formula; symmetry; system; theory; remark; Hf-177 isotropic HFCC [MHz]; ¹⁷⁷Hf dipolar HFC A_dip (A∥ = A_iso + 2A_dip) [MHz]
HfO₂; #29; substitutional Ta on the Hf site paired with substitutional Y on the Hf site, charge -1, spin 1/2, about C1 symmetry, nucleus: Hf with 7 O at 1.99 to 2.25 Å, 3.93 Å from the atom with the most spin; DD-PBE0 on HSE06 geometries; "hardly checked against measurements for such a metal; the electron may be partly the host's own; the isotropic part lacks core polarization"; 8.07; 0.54